Calculated properties

r2SCAN+rVV10 predicts that hexafluoroacetylacetone (enol) adsorbed on amorphous Al2O3 with 7.2 F per nm² (coverage 0.90 per nm², intact) (remark: one small patch, and a learned potential made the glass; the surface is metastable, as it has a lower form) has a shortest bond from adsorbate O to surface Al of 1.86 Å, a shortest hydrogen bond (O-H···O, from the adsorbate's H to the acceptor) of 1.66 Å, a largest change in C-C bond length on adsorption of -0.041 Å, a largest change in C-O bond length on adsorption of 0.030 Å and a largest change in C-F bond length on adsorption of 0.015 Å.